Computed values

When the band of the umbrella of CH3 bonded to O (one mode per cell) at the reacting site before the step OMe* + H* → MeOH (earlier: MeOH dissociates at a bond to H) on bare ruthenium (0001) substrate (1.0 nm² per periodic cell) is calculated with rev-vdW-DF2 (remark: not checked against measurements), the infrared intensity (per cell, field normal to the surface) is 0.4 km/mol. When the band of the O-H stretch of OH bonded to three Hf (one mode per cell) at the reacting site before the step O-H* + O-HfCl3* → (O)2HfCl2* + HCl (earlier: HfCl4 binds at O-H and loses Cl as HCl; one surface proton had also moved) on OH-terminated monoclinic HfO2(001) (7.6 bridging OH nm⁻²) (1.1 nm² per periodic cell) is calculated with r²SCAN+rVV10 (remark: not checked against measurements), the infrared intensity (per cell, field normal to the surface) is 0.9 km/mol. We ran DFT-PBEsol on the band of the bend of SiH bonded to three Si (mixed with the wag of NH2 bonded to Si; 2 modes per cell) at the reacting site after the step N-H* + SiMe3(NMe2) → N-SiMe3* + HNMe2 on 2×1-reconstructed (100) face of silicon with each row consisting of identically oriented NH2–Si–Si–H dimers (1.2 nm² per periodic cell) (remark: not checked against measurements; the product may have lower forms) and found that its infrared intensity (per cell, field normal to the surface) is 1.6 km/mol. When the band of the umbrella of CH3 bonded to Si (3 modes per cell) at the reacting site before the step O-SiMe3* + AlMe2(OiPr) → O-AlMe(OiPr)* + SiMe4 (earlier: SiMe3(NMe2) binds at O-H and loses NMe2 as HNMe2) on α-cristobalite SiO2(101) with 4.9 single silanols per nm² (1.6 nm² cell) is calculated with DFT-PBEsol (remark: not checked against measurements), the infrared intensity (per cell, field normal to the surface) is 19 km/mol.